Compound	Symmetry	System	Method	Remark	Result
cubic cadmium telluride	-	Zr$_\text{Cd}$ defect	r²SCAN+rVV10	-	Bader charge on Zr for defect charge state q = +2 1.79 e; Bader charge on Zr for defect charge state q = +1 1.59 e; Bader charge on Zr for defect charge state q = 0 1.32 e
F-covered monoclinic ZrO$_2$($\bar{1}$11), 18.0 F atoms/nm²	-	top Zr atom (originally bonded to 6 F; already out on the surface, 6.4 Å from its lattice site) carrying 4 OiPr (the surface has 4 F fewer), reconstructed surface, 1.33 nm² cell	r²SCAN+rVV10	includes a rearrangement of the surface; the surface has many rebuilt forms, and lower ones may exist; the surface is metastable, as it has a lower form	Zr Bader charge 2.64 e; Q$_{Bader}$(ligands, total) -2.32 e; outward displacement of the Zr atom -0.57 Å; shortest Zr–surface bond length 2.23 Å; remaining back-bond count of the Zr atom to the surface 2
ordered AlSb$_{0.125}$As$_{0.875}$	F$\bar{4}$3m, no. 216	Zr$_\text{Al}$ defect, ordered alloy, 16e site, 4 As neighbours at a mean 2.48 Å	r²SCAN	-	Bader charge on Zr for defect charge state q = +1 1.82 e